{"formula": "TiTa3Si2", "sg": "P21/m", "case": "(210) surface", "xc": "r2SCAN", "specific surface energy [J/m²]": 2.43}
{"formula": "tetragonal AcNiC2 (actinium nickel carbide)", "sg": "P4/nmm", "case": "(110) face, spin-paired calculation", "xc": "r2SCAN", "specific surface energy [J/m²]": 0.42}
{"formula": "CsNO3", "sg": "Pmmn", "case": "(101) surface", "xc": "r²SCAN+rVV10", "specific surface energy [J/m²]": 0.26}
{"formula": "MgInBO4 warwickite", "xc": "HSE06", "calculated Eg (direct) [eV]": 5.14, "calculated band gap including spin-orbit coupling [eV]": 5.06}